Calculated properties

We ran GGA-PBEsol on Sr-site Er in cubic perovskite SrSiO<sub>3</sub> (25% Er) and found that its calculated highest occupied to lowest unoccupied eigenvalue gap is 0.000 eV.
We ran HISS on a neutral Ga vacancy in a sheet of GaBNP (32-atom cell) and found that its calculated highest occupied to lowest unoccupied eigenvalue gap is 0.379 eV and its maximum spin magnetic moment on a single atom is 0.415 μB.
When Cs<sub>6</sub>Na<sub>3</sub>Ir<sub>3</sub>O<sub>2</sub>Cl<sub>16</sub> (No. 1) (close pair) is calculated with GGA-PBEsol, the calculated highest occupied to lowest unoccupied eigenvalue gap is 0.336 eV.
When Sb substituting for Mg in MgSc2MoO6 (R3) (1 in 4) is calculated with HSE, the calculated highest occupied to lowest unoccupied eigenvalue gap is 1.439 eV, the net μ<sub>spin</sub> per cell is 9 μB and the maximum spin magnetic moment on a single atom is 1.867 μB.
When Mg-site Cr in geikielite (MgTiO<sub>3</sub>) (1 in 14) is calculated with GGA-PBEsol, the calculated highest occupied to lowest unoccupied eigenvalue gap is 0.000 eV.
We ran HSE on Ru substituting for Al in 2H-CuAlO2 (P63/mmc) (12.5% Ru) and found that its calculated highest occupied to lowest unoccupied eigenvalue gap is 1.853 eV, its net μ<sub>spin</sub> per cell is 1 μB and its maximum spin magnetic moment on a single atom is 0.858 μB.
We ran HISS on Mg-site Cu (site 2 of 2) in ordered Mg<sub>0.625</sub>Zn<sub>0.375</sub>O (No. 139) (1 in 10) and found that its calculated highest occupied to lowest unoccupied eigenvalue gap is 4.098 eV, its net μ<sub>spin</sub> per cell is 1 μB and its maximum spin magnetic moment on a single atom is 0.780 μB.
When a neutral Al-on-P antisite defect (site 2 of 2) in ordered Ga<sub>0.5</sub>Al<sub>2.5</sub>N<sub>2</sub>P (No. 8) (24-atom cell) is calculated with SCAN+rVV10, the calculated highest occupied to lowest unoccupied eigenvalue gap is 0.000 eV.
When P-site Sn in SrGeP<sub>2</sub>O<sub>8</sub> (No. 12) (1 in 8) is calculated with DD-RSH-CAM, the calculated highest occupied to lowest unoccupied eigenvalue gap is 6.041 eV, the net μ<sub>spin</sub> per cell is 1 μB and the maximum spin magnetic moment on a single atom is 0.887 μB.
We ran evGW@r2SCAN on a neutral O-site vacancy in La<sub>4</sub>Cu<sub>4</sub>O<sub>4</sub>SSe<sub>3</sub> (No. 99) (32-atom cell) and found that its calculated highest occupied to lowest unoccupied eigenvalue gap is 2.210 eV.
When beta-PbO<sub>2</sub> (No. 136) is calculated with HSE12s, the calculated highest occupied to lowest unoccupied eigenvalue gap is 0.119 eV.
When In7GaAs4Sb4 (Pm) is calculated with HSE, the calculated highest occupied to lowest unoccupied eigenvalue gap is 0.017 eV.
When Cu-site Mn in CuAsSe<sub>2</sub> (No. 62) (25% Mn) is calculated with B3PW91 (remark: doubtful: the moment doesn't fit the electron count, so bands are partly filled on this k-mesh), the calculated highest occupied to lowest unoccupied eigenvalue gap is 0.000 eV, the net μ<sub>spin</sub> per cell is 4.5 μB and the maximum spin magnetic moment on a single atom is 4.353 μB.
When Sn-site Ni in chalcopyrite ZnSnAs<sub>2</sub> (1 in 8) is calculated with DFT-LDA, the calculated highest occupied to lowest unoccupied eigenvalue gap is 0.000 eV.
When Te-site S in ordered CdSe<sub>0.5</sub>Te<sub>0.5</sub> (No. 122) (1 in 8) is calculated with r²SCAN, the calculated highest occupied to lowest unoccupied eigenvalue gap is 1.028 eV.
We ran HSE on Pd-site Ti in pyrite-type PdN<sub>2</sub> (No. 205) (1 in 16) and found that its calculated highest occupied to lowest unoccupied eigenvalue gap is 0.000 eV.
We ran DSH on Au substituting for Se (site 2 of 2) in GaSe (P-6m2) (1 in 16) and found that its calculated highest occupied to lowest unoccupied eigenvalue gap is 0.000 eV.
When Zn-site Pb in chalcopyrite ZnSiP<sub>2</sub> (No. 122) (1 in 8) is calculated with DD-RSH-CAM, the calculated highest occupied to lowest unoccupied eigenvalue gap is 0.000 eV and the maximum spin magnetic moment on a single atom is 0.000 μB.
We ran HSE on In<sub>2</sub>AlPSb<sub>2</sub> (No. 156) and found that its calculated highest occupied to lowest unoccupied eigenvalue gap is 0.076 eV.
When a neutral O-site vacancy (site 2 of 4) in AsNbO<sub>4</sub> (No. 4) (24-atom cell) is calculated with r²SCAN, the calculated highest occupied to lowest unoccupied eigenvalue gap is 1.453 eV.
When Si-site Ge (site 5 of 5) in ordered Sn<sub>0.2</sub>Si<sub>0.8</sub> (No. 119) (1 in 40) is calculated with optB86b-vdW, the calculated highest occupied to lowest unoccupied eigenvalue gap is 0.134 eV.
When Ga<sub>7</sub>AlN<sub>5</sub>P<sub>3</sub> (No. 6) is calculated with BEEF-vdW, the calculated highest occupied to lowest unoccupied eigenvalue gap is 0.000 eV.
We ran TM on a neutral As interstitial in Ga7P3As3Sb (Cm) (42-atom cell) and found that its calculated highest occupied to lowest unoccupied eigenvalue gap is 0.000 eV.
When a neutral Sc-site vacancy (12-fold site) in scandium cobalt antimonide (Sc<sub>4</sub>CoSb) (No. 15) (24-atom cell) is calculated with HSE, the calculated highest occupied to lowest unoccupied eigenvalue gap is 0.000 eV.